Task: estimate the r2SCAN result for tetragonal SrAuIn2Ge [I4mm] (ε_[110] = +0.5%, uniaxial).
Answer: near-Fermi-level density of states (DOS, window half-width ≈ 0.2 eV) 0.235 states/eV per atom, E_strain 0.141 meV/atom and σ (uniaxial, tension positive) 0.375 GPa

Task: estimate the HSE06 result for rhombohedral sodium azide (NaN3) [R-3m].
Answer: theoretical lowest direct bandgap 5.897 eV

Q: What does PBEsol give for Al5AsSb4 [R3m]?
A: The volume is 27.9 Å^3/atom.

Q: What does PBEsol give for monoclinic ordered CuScSe0.5S0.5Te [C2]?
A: The lowest zone-center optical phonon frequency (negative if imaginary) is 62.64 cm^-1.

Task: estimate the PET-OMAD-S (machine-learned potential) result for monoclinic Cs2SiS3 [C2/m] (ε_[010] = -0.75%, uniaxial).
Answer: volume 32.1 Å^3/atom

Q: What does r2SCAN give for tetragonal CaPdNiP2 [I-4m2] (ε_[001] = +1.2%, uniaxial)?
A: The theoretical energy band gap is 0.00 eV.

Task: estimate the r2SCAN+SOC result for Ta3MoAl2C2 [P3m1].
Answer: theoretical energy band gap 0.00 eV

Q: What does r2SCAN give for tetragonal BaFeRhP2 [I-4m2]?
A: The lowest zone-center optical phonon frequency (negative if imaginary) is 86.23 cm^-1.